DFT results

crystal; space group; case; expt.; method; result
D022 VAl3; I4/mmm; Mn_Al (site 2 of 2), 1 of 27 replaced; -; PET-OMat-S (machine-learned potential); substitution energy 0.6 eV
Hf3C2Si; P63/mmc; -; -; HSE06; density of states N(E) averaged over approximately E_F ± 0.4 eV 0.234 states/eV per atom
orthorhombic Zr2ZnSi; Amm2; (010) slab, thickness t = 7.6 Å; -; rev-vdW-DF2; density of states N(E) averaged over approximately E_F ± 0.2 eV 0.867 states/eV per atom
BaSrFe2O6; P4/mmm; -; -; AM05; "density of states N(E) averaged over approximately E_F ± 0.4 eV 0.255 states/eV per atom; near-E_F spin polarization -24.75 %; maximum spin magnetic moment on a single atom 2.939 μB"
hexagonal Ag3Te; P6_3/mmc; (0001) slab, thickness t = 9.5 Å; -; r2SCAN; density of states N(E) averaged over approximately E_F ± 0.2 eV 0.234 states/eV per atom
tetragonal SrTiO3; -; F_O (6-fold site), 1 of 24 replaced; -; SevenNet-0 (machine-learned potential); substitution energy -0.6 eV
monoclinic NiAgSe3; C2/m; (010) slab, thickness t = 17.3 Å; -; r2SCAN; "mean nearest-neighbor separation 2.428 Å; vertical distance between the film's topmost and bottommost nuclei 16.25 Å; smallest interatomic separation 2.300 Å"
monoclinic La4CSe3; P2/c; (110) slab, thickness t = 10.7 Å; -; r2SCAN; workfunction 2.3 eV
monoclinic ordered W0.2Mo0.8S2; Cm; 2D sheet, 1 monolayer; W0.2Mo0.8S2 (alloy): optical gap = 1.82 eV (A exciton emission peak, exfoliated monolayer, photoluminescence); HSE06+D3(BJ); calculated band-gap energy 2.2 eV
monoclinic Mg3Se2Te; Cc; Sb_Se (site 1 of 2), 1 of 16 replaced; -; HSE06; "a-axis lattice constant 7.470 Å; cell length b 13.09 Å; cell length c 7.509 Å; doped-site bond distance d_avg, averaged over the 4 nearest neighbours 2.804 Å; ΔV_atom/V_atom 1.158 %"
orthorhombic Cu2SnS3; Cmc2_1; (110) slab, thickness t = 11.4 Å; -; HSE06; electron affinity (EA) 4.5 eV
chalcopyrite AgInS2; I-42d; Bi_S, 1 of 16 replaced; -; PBEsol; "total spin magnetic moment of the cell 0.930 μB; maximum spin magnetic moment on a single atom 0.242 μB"